| Formula | System | Method | Remark | Effect of solute on work of separation, per solute atom, Rice-Wang (positive = cohesion-enhancing, negative = embrittling), TiN-side fracture surface carrying the solute [eV] |
|---|---|---|---|---|
| C substituting for Si at the coincidence interface of tetragonal MoSi2(110) with TiN(001) | one solute atom per 1.06 nm², matched at 6:12 surface cells, rotated by 1.7°, TiN strained by 2.7% and -3.8% | RPBE | the same calculation in r2SCAN missed its lab check; an idealized interface, with no sites tried inside the TiN | 1.77 |